First-principles data

formula & system & theory & remark & initial-state O 1s binding-energy shift (relative to its element's mean in the defect-free film) [eV] & initial-state O 1s binding-energy shift (relative to the same atom without the defect) [eV] \\
\hline
InGaZnO$_4$ in the amorphous state & O atom (bonded to 2 In and 1 Ga; 2.18 Å from the defect) at interstitial H (charge -1; as a hydroxyl; nearest metals In at 2.5 Å, Ga at 2.6 Å, Ga at 2.7 Å, In at 2.8 Å and Ga at 2.9 Å) & r2SCAN & not checked against measurements; a learned potential made the glass; metals trap two of the electrons, and in HSE06 such forms are almost never as stable as charge +1; without the cell's charged background, about 0.2 eV higher per unit of positive charge; with the core hole its sign may differ & -0.19 & 0.18 \\